Computed values

Task: estimate the r²SCAN result for substitutional tin (Sn_Ga) with additional fluorine near the a-Al$_2$O$_3$/a-InGaZnO$_4$ heterointerface (z = 2.5 Å into amorphous InGaZnO$_4$, with z = 0 at interface 1) (remark: one site in one model; includes a wider rearrangement of the stack; not checked against measurements).
Answer: binding energy (positive if bound) relative to interstitial F 6.3 Å into the amorphous InGaZnO4 (Fermi level at the VBM of amorphous InGaZnO4) 0.40 eV